DFT results

Crystal & Case & Functional & Remark & Result \\
\hline
SiClF$_2$(ads) → SiClF(ads) + F(ads) on Si-terminated Mo$_5$Si$_3$(110) & - & RPBE//rev-vdW-DF2 & - & activation barrier from the adsorbed reactant 0.49 eV \\
4H-SiC & Si-site Li (Li$_{Si}$), polytype 4H, quasicubic silicon lattice site, charge-neutral with 3 unpaired electrons & r2SCAN & - & distance from Li to C (the 3 nearest C) 2.08 Å; stretching force constant between Li and C (the 3 nearest C) 3.0 eV/Å²; distance from Li to C (the 4th nearest C) 2.12 Å; stretching force constant between Li and C (the 4th nearest C) 2.2 eV/Å² \\
clean Si$_{0.5}$Ge$_{0.5}$(001)-(2×1), coherently strained to the Si lattice constant (−2.0%) & reaction SiH2Cl2(g) → SiHCl2* + H* (dissociative adsorption) at the two atoms of one dimer (bare Ge and bare Ge), lateral cell area of 2.36 nm² & HSE06-D3(BJ)//r²SCAN+rVV10 & not checked against measurements; one random arrangement of the alloy & adsorption energy before reaction (negative if bound) -0.53 eV; reaction energy (from the separated reactants to the product) -1.79 eV \\
GeH$_3$⁻ + ZrCl$_3$ fragmentation channel in DEA to gaseous Zr(GeH$_3$)Cl$_3$ & - & B2GP-PLYP-D3(BJ)//ωB97X-D3(BJ) & not checked against measurements & thermochemical threshold energy at 0 K 0.95 eV \\
Gd-doped, O-deficient tetragonal ZrO$_2$ (P42/nmc) with Gd on 6.25% of cation sites and compensating vacancies on 1.56% of O sites & epitaxial constraint: polar phase (001), biaxial strain 0%, orientation of lowest energy for this phase, 1 SQS, Zr$_{30}$Gd$_2$O$_{63}$ & r2SCAN & the same calculation in r2SCAN+rVV10 missed its lab check & energy relative to the polar Pca21 film 11.6 meV per formula unit \\
gas-phase dissociative electron attachment e⁻ + BMe2(iPr) → BMe(iPr)⁻ + CH3 & - & CCSD(T)//ωB97X-D3(BJ) & not checked against measurements & thermochemical threshold energy at 0 K 4.15 eV \\
the gas-phase reaction LaCp2(OSiMe3) → LaCp2 + OSiMe3 & - & a collision-limit estimate on r²SCAN-D4//PBE0-D3(BJ) & not checked against measurements & log10 of an upper bound on the high-pressure rate constant in s⁻¹ (200 °C) -39.5; log10 of an upper bound on the high-pressure rate constant in s⁻¹ (300 °C) -29.4; log10 of an upper bound on the high-pressure rate constant in s⁻¹ (400 °C) -22.3 \\
2H-AlN & N-site O (O$_{N}$), lowest-energy configuration for each charge state & HSE06 & not checked against measurements & transition level above the valence band top at a hydrostatic volume change of -1.5% (+1/-1) 5.204 eV; transition level above the valence band top at a hydrostatic volume change of +1.5% (+1/-1) 5.087 eV; transition level above the valence band top at -2% biaxial strain in the (001) plane (+1/-1) 5.359 eV; transition level above the valence band top at +2% biaxial strain in the (001) plane (+1/-1) 4.866 eV; transition level above the valence band top at -1% strain under uniaxial stress along [100] in the most favourable orientation (+1/-1) 5.179 eV; transition level above the valence band top at +1% strain under uniaxial stress along [100] in the most favourable orientation (+1/-1) 5.088 eV \\